Calculated properties

1. HfTiZr2O2 (P1): GGA-PBEsol density of states within about 0.4 eV of the Fermi level 0.406 states/eV per atom
2. cubic Na₂AgRhCl₆ (#225): SCAN (remark: doubtful: it includes the strain energy of another functional's geometry) energy of formation -1.18 eV per atom
3. cubic Hf₂Co₆C (#225): r²SCAN volume 11.4 Å³ per atom
4. orthorhombic Ti₂Cr₂CN₃ (#35), uniaxial ε_[001] = +1.5%, ε⊥ = 0: r²SCAN density of states within about 0.4 eV of the Fermi level 0.307 states/eV per atom, largest spin moment on one atom 2.598 μB, energy relative to the unstrained cell 3.325 meV/atom, uniaxial stress, positive in tension 7.726 GPa
5. LaCoGe (P4/nmm), -2.25% biaxial strain in the (001) plane, other dimensions held: SevenNet-l3i5 (machine-learned potential) energy relative to the unstrained cell 10.28 meV/atom, mean in-plane stress, positive in tension -3.675 GPa
6. trigonal ordered Mg₀.₂₅Hg₀.₇₅S₀.₆₂₅Se₀.₃₇₅ (#156): HSE calculated band gap 0.41 eV
7. Ba2Rh2Zn (C2/c): GGA-PBEsol volume 23.5 Å³ per atom
8. hexagonal CdWN₂ (#194): GGA-PBEsol elastic constant C33 283.7 GPa, elastic constant C44 26.82 GPa, Poisson's ratio (Hill average) 0.338, longitudinal speed of sound in a polycrystal 5.085 km/s, transverse speed of sound in a polycrystal 2.518 km/s, elastic Debye temperature 375.5 K
9. Na2MoF6 (P-31m): MS1 net moment 0.22 μB per atom
10. C2N2S2Se (Pnma), at 1 GPa: r2SCAN+D3(BJ) hole mass (harmonic mean over directions) 1.952 m_e
11. orthorhombic Pb₄SnSe₂Te₃ (#44), +1.5% isotropic strain within the (010) plane: HSE volume 32.9 Å³ per atom
12. orthorhombic ZrSi₂ (zirconium disilicide) (#63), pressure: 15 GPa: GGA-PBEsol density of states within about 0.2 eV of the Fermi level 0.185 states/eV per atom